| compound | space group | system | theory | remark | result |
|---|---|---|---|---|---|
| amorphous InGaZnO4 with 6.9 OH per 100 Å² of surface | - | reaction O-H* + HfCl4 → O-HfCl3* + HCl at a full inhibitor layer of aniline (bound by aniline + OH* → C6H6N* + H2O; 4.3 per nm²), at a gas pressure of 10 Pa, in a 1.16 nm² simulation cell | transition-state theory on HSE06-D3(BJ)//r2SCAN+rVV10 | not checked against measurements; from a constrained structure, not a true saddle; one patch of a glass that a learned potential made; the slab has a lower form; the top may be a constrained point on the way into the layer; with estimated vibrations | log10 of the rate constant from the adsorbed state in s⁻¹ at 250 °C -4.1 |
| O vacancy near the interface in HfO2/SiO2/Si(001) | - | 0.3 Å into the Si from interface 1, the upper (001) face of Si against SiO2, total charge 0, reaction: Si-Si + NH3 → Si-NH2 + H-Si | r2SCAN | one path at one site in one model; only H's modes are counted; not checked against measurements | ZPE(TS) − ZPE(initial state), H isotope -0.194 eV; change in forward barrier height due to zero-point energy, deuterated -0.137 eV; zero-point energy correction to the reverse barrier for hydrogen -0.060 eV; ΔE_ZPE,rev (D) -0.042 eV; zero-point energy correction to the reaction energy, with hydrogen -0.134 eV; reaction-energy shift from zero-point motion for ²H -0.095 eV |
| lone potassium atom on a free-standing one-layer 1T-PtS2 membrane with one missing S atom in the top face | - | saddle-point geometry for through-sheet diffusion | r2SCAN+rVV10 | - | out-of-plane position relative to the sheet centre plane -0.35 Å; Bader charge on the K atom 0.74 e; atomic moment of potassium by Hirshfeld analysis 0.04 μB; total magnetic moment 1 μB; closest K–S distance 2.76 Å; closest K–Pt distance 2.78 Å |
| bare Ru(0001) | - | Cl atom (bonded to 3 Ru of the surface; one of 2 alike) of reacted GaCl3 (split into ClGa (on Ru) and 2 × Cl (on Ru)), coverage 0.99 per nm² | RPBE ΔSCF on r2SCAN+rVV10 geometries | its lab check passed, but had no case like this; other products may be lower | Cl 2p3/2 core-level binding energy (CLBE, Fermi-level reference, aligned to one measured peak) 198.91 eV |
| gaseous HfCl2(OMe) | - | name: dichloro(methoxo)hafnium | ωB97M-V without VV10//ωB97X-D3(BJ) | not checked against measurements | mean static electronic polarizability volume α′ 13.6 Å3 |
| amorphous HfO2 with 6.7 OH per 100 Å² of surface | - | bis(cyclopentadienyl)dimethylhafnium adsorbed on a full inhibitor layer of acetylacetone (enol) (bound by Hacac + OH* → C5H7O2* + H2O; 3.3 per nm²), at a gas pressure of 10 Pa, in a 1.19 nm² simulation cell | transition-state theory on ωB97M-V//r2SCAN+rVV10 | not checked against measurements; one patch of a glass that a learned potential made; with estimated vibrations | log10 of the fractional coverage of physisorbed or chemisorbed intact molecules in equilibrium with the gas at 250 °C, not counting reactions -7.5 |
| gaseous Fe(CO)3 | - | name: tricarbonyliron | ωB97M-V//ωB97X-D3(BJ) | not checked against measurements | ionisation energy (vertical) 7.28 eV |
| the reaction RhCp(CO)2* + H* → Rh(CO)2* + CpH* on Rh(211) | - | - | rev-vdW-DF2 | the saddle is only one stage's, and another may be higher; DFT didn't follow the whole path | Rh–C distance in the transition state, breaking bond 2.56 Å; forming C-H bond distance at the TS 1.54 Å; magnitude of the imaginary frequency at the transition state in the rigid-slab approximation 823 cm⁻¹; net adsorbate charge at the transition state from Bader analysis -0.41 e; ZPVE correction to the forward barrier height 0.00 eV |
| surface site with coordination number 5 on α-AlF3(01-12) | - | reaction Al* + 3 F* + 3 Hhfac(g) → Al vacancy + Al(hfac)3(g) + 3 HF(g) at a top Al atom (originally bonded to 5 F), A = 1.92 nm² per surface cell | r2SCAN+rVV10 | this method missed its lab check on which materials etch | overall reaction energy, normalised to the number of atoms removed 4.14 eV |
| e + ReO3(NH2) → NH2 + ReO3+ + 2e (dissociative ionization, gas phase) | - | - | B2GP-PLYP-D3(BJ)//ωB97X-D3(BJ) | not checked against measurements | Eth (thermochemical, 0 K) 14.32 eV |
| an isolated pair of neutral B and Tl atoms | - | lowest electronic state found, head-on collision, by centre-of-mass energy | scalar-relativistic PBE0 | not checked against measurements; lacks spin-orbit coupling, which matters here | r_min(E = 1 eV) 1.686 Å; r_min(E = 3 eV) 1.574 Å; r_min(E = 10 eV) 1.369 Å; r_min(E = 30 eV) 1.131 Å; r_min(E = 100 eV) 0.865 Å |
| (2×1)-reconstructed Si0.5Ge0.5(100) surface with one H bonded to each dimer atom and 2.4 HF per nm² added afterward | - | recoil ejection of SiF3 from the surface, SiF3 recoiling as a unit along the outward normal, bound to the surface by 1 Si–Ge bond, its Si initially 1.01 Å below the uppermost atom, 1.22 nm² supercell at 0 K | r2SCAN molecular dynamics | not checked against measurements; the threshold for a recoil of one of its atoms alone could be quite different | threshold energy for recoil ejection 4.00 eV; recoil-threshold to frozen-atom-removal energy ratio 1.35 |
| clean TiN(100) | - | reaction [CH3O]* + Ru(dmbd)(CO)3 → [CH3O]Ru(dmbd)(CO)2* + CO (Ru(dmbd)(CO)3 = tricarbonyl(2,3-dimethylbutadiene)ruthenium) at a full inhibitor layer of trimethoxy(propyl)silane (bound by Si(nPr)(OMe)3 → SiC5H13O2* + CH3O*; 1.7 per nm²), slab cell with a surface area of 1.78 nm² | optB88-vdW//r2SCAN+rVV10 | not checked against measurements; its electronic state is in doubt | energy barrier with respect to the adsorbed state 2.44 eV |
| slab model of the orthorhombic Pbcn ZrO2 (101) surface (free-standing, 5 cation layers) | - | indices based on a 5.0 × 5.6 × 5.2 Å unit cell, bare surfaces | r2SCAN+rVV10 | not checked against measurements; the Pbcn crystal isn't quite a minimum; the film left that phase as it relaxed, and what it became depends on the search | interplanar spacing of cation planes 1 and 2, indexed from the surface with the higher vacuum energy level 0.944 Å; interplanar spacing of cation planes 2 and 3, indexed from the surface with the higher vacuum energy level 2.191 Å; interplanar spacing of cation planes 3 and 4, indexed from the surface with the higher vacuum energy level 1.745 Å; interplanar spacing of cation planes 4 and 5, indexed from the surface with the higher vacuum energy level 1.356 Å |
| alpha-quartz SiO2 | P3_221, #154 | S_O-Zr_Si, charge 0, atom: O with 1 Si at 1.60 Å and 1 Zr at 1.94 Å, 1.9 Å from the defect | r2SCAN | - | QTAIM atomic charge of O in the ground state -1.44 e; defect-induced change in the Bader charge on oxygen 0.18 e |
| gas-phase ion-pair dissociation e⁻ + SiCl2(NH2) → SiCl(NH2)⁺ + Cl⁻ + e⁻ | - | - | r2SCAN-D4//ωB97X-D3(BJ) | not checked against measurements | Eth (thermochemical, 0 K) 8.14 eV |
| diamond cubic Si | Fd-3m | interstitial Nb, charge +2, spin 3/2, about Td symmetry, nucleus: Nb with 10 Si at 2.49 to 2.79 Å, part of the defect and with the most spin | HSE06 | transition-metal guests' couplings missed their lab check; sensitive to the k-mesh; much of the isotropic part may be the PAW potential's error; the PAW potential put a test molecule's isotropic part far off; the orbital term is left out, and may be large | A_iso(⁹³Nb) -74.4 MHz |
| 4H-SiC | P6_3mc, #186 | Co_i center, total magnetization (μB): 2 for q = +1, 1 for q = 0, metastable minimum for q = 0 | DD-r2SCAN | one charge is never the lowest (negative U); one vibration describes it poorly; such values missed their lab check | S (q = +1, from the q = 0 geometry) 42; effective vibrational energy ħΩ of the charge +1 state along the +1/0 configuration coordinate 25 meV; effective vibrational energy ħΩ of the charge 0 state along the +1/0 configuration coordinate 23 meV; emission linewidth at 0 K for hole capture by the 0 charge state 0.30 eV |
| gaseous IrOCl | - | name: chlorooxoiridium | ωB97M-V without VV10//ωB97X-D3(BJ) | not checked against measurements | mean static electronic polarizability volume α′ 8.06 Å3 |
| vacancy-compensated Ca-doped Pca2₁ HfO2, Ca on 6.25% of cation sites and vacancies on 3.12% of O sites | - | no applied stress, one SQS realization with cell contents Hf30Ca2O62 | HSE06 | not checked against measurements | mean electronic dielectric constant 4.30 |
| gas-phase reaction Ti(MeCp)(OiPr)3 → Ti(MeCp)H(OiPr)2 + Me2CO | - | - | ωB97M(2)//PBE0-D3(BJ) | not checked against measurements | reaction enthalpy ΔHr at T = 298 K 184.7 kJ mol⁻¹ |
| bare amorphous Al2O3 | - | ligand transfer O* + NbF5 → O-NbF4* + F*, which hands F to a top Al atom (originally bonded to 3 O), 1.11 nm² cell | HSE06-D3(BJ)//r2SCAN+rVV10 | not checked against measurements; a higher saddle may lie on the way; a ligand has nearly transferred in the adsorbed state; one patch of a glass that a learned potential made; other bonds change too | reaction barrier with respect to the adsorbed reactant 0.40 eV; overall barrier (largest rise from any state to a later one) 0.40 eV |
| Cr(O)H2⁻ formation by gas-phase elimination of atomic O from CrO2H2⁻ | - | - | ωB97M-V//ωB97X-D3(BJ) | not checked against measurements; unsure, as CCSD(T) disagrees; the double hybrid and the other functionals disagree | dissociation energy at 0 K 5.70 eV |
| N occupying the oxygen site in amorphous 4:2:3 In-Ga-Zn oxide | - | O site with bonds of 1.88 Å to Ga, 2.05 and 2.06 Å to Zn and 2.41 Å to In before substitution | HSE06 | a learned potential made the glass; not checked against measurements, and a related check on crystals missed; one site in one model | energy of reaction of ½N2 with the oxygen vacancy of charge 0 to give a filled site of charge -1 (Fermi level at the bottom of the conduction band, negative if energetically favourable) -0.67 eV; energy of reaction of ½N2 with the oxygen vacancy of charge +2 to give a filled site of charge -1 (Fermi level at the bottom of the conduction band, negative if energetically favourable) -1.11 eV |
| interstitial carbon near the interfaces of SiO2 on the polar basal faces of 4H-SiC | - | 4.2 Å deep in the 4H-SiC from interface 1, Si face (0001) in contact with SiO2, bonds to 1 C + 2 Si in charge state +2, to 1 C + 3 Si in charge state -2 | HSE06 | one site in one model; a lower state of another sort isn't counted; this method missed its lab check | vertical transition level for charge +1 to 0 above the VBM of 4H-SiC 2.04 eV; Franck-Condon shift in the final state of the +1 → 0 charge transition 0.53 eV; vertical transition level for charge 0 to +1 above the VBM of 4H-SiC 1.03 eV; Franck-Condon shift in the final state of the 0 → +1 charge transition 0.49 eV; mass-weighted displacement ΔQ between charge states +1 and 0 1.0 amu^½ Å |
| Hf2CuSb3 | P-4m2, #115 | r2SCAN-optimized geometry | r2SCAN with spin–orbit coupling | - | G/A (ballistic) across (001) 0.250 ×10¹⁵ S/m²; G/A (ballistic) across (100) 0.493 ×10¹⁵ S/m²; G/A (ballistic) across (110) 0.459 ×10¹⁵ S/m²; G/A (ballistic) across (101) 0.465 ×10¹⁵ S/m²; G/A (ballistic) across (111) 0.448 ×10¹⁵ S/m² |
| NH3-promoted aqueous-phase hydrolysis of the In-As linkage in the In(OH)2(H2O)-AsH2 cluster representing InAs | - | 3 further explicit waters, etchant at 1 mol/L, an alternative to the lowest path found, hydrolysis | ωB97M-V/C-PCM//B3LYP-D4 | this method missed its lab check; the metal has fewer neighbors than in many solids, so may react far more easily than its film; the metal may hold too few waters; ωB97M-V's barriers on metals are below measured ones | ΔG‡ at 25 °C (maximum rise in G from the reactants or any prior minimum) 137.0 kJ mol⁻¹ |
| amorphous Si3N4 with 4.3 NH2 and 4.3 NH per nm² versus amorphous SiO2 with 4.1 OH per nm² | - | initial uptake of tricarbonyl(trimethylenemethane)ruthenium after the inhibitor acetylacetone (enol) (100 Pa; a full layer wherever it stays), precursor at 10 Pa | transition-state theory on rev-vdW-DF2//r2SCAN+rVV10 (no better than guessing on published processes) | this method missed its lab check on sticking probabilities; first steps on ideal surfaces, not a film's selectivity; one patch of a glass that a learned potential made; the limits are for a further step that takes 1 s or no time; the reference surface relaxed to a lower form; the slab has a lower form; this approach missed its lab check on selectivity | lower limit of lg(r_Si3N4/r_SiO2) at 150 °C -6.4; lower limit of lg(r_Si3N4/r_SiO2) at 250 °C -6.5; lower limit of lg(r_Si3N4/r_SiO2) at 350 °C -5.2; upper bound on log10(r_Si3N4/r_SiO2) at 150 °C -1.2; upper bound on log10(r_Si3N4/r_SiO2) at 250 °C 1.4; upper bound on log10(r_Si3N4/r_SiO2) at 350 °C 3.4 |
| Si3Ge (P-4m2) with C on 12.5% of the Ge sites (1.5×10²¹ cm⁻³) | - | ordered alloy, periodic array of neutral dopants, at the undoped r2SCAN lattice, no spin-orbit coupling | r2SCAN | not checked against measurements | ratio of free-carrier concentration in the host bands to dopant concentration 0.00 |
| interstitial F in a Ti3AlC(001)/a-HfO2/Ti3AlC(001) stack | - | 1.7 Å from the outermost atomic plane of the electrode at interface 1, 7.2×10¹³ cm⁻² | r2SCAN | one site in one model | Bader electrons gained by the electrode from the defect -0.31; closest-neighbor bond length of the F atom, to Ti 2.08 Å; Bader charge of the F atom -0.83 e |
| amorphous In-Ga oxide (In:Ga = 1:5) | - | O atom (bonded to 3 Ga; 3.13 Å from the defect) at an O vacancy (charge 0; the missing O was bonded to 1 In and 2 Ga; nearest metals In at 1.5 Å, Ga at 1.8 Å, Ga at 2.5 Å, Ga at 3.4 Å and Ga at 3.7 Å) | LAK on r2SCAN geometries | such values missed their lab check; a learned potential made the glass | C_Q (e²qQ/h) of ¹⁷O 6.54 MHz |
| single Ir adatom on fcc Co(111) | - | - | r2SCAN+rVV10 | this method missed its lab check on barriers | adatom migration barrier for hopping in the most favorable direction 0.025 eV |